PBEsol predicts that AlInGa8Sb10 (space group Pm) has an InGa4Sb5–AlGa4Sb5 mixing energy (R3m endmembers as reference) of -0.132 meV atom⁻¹.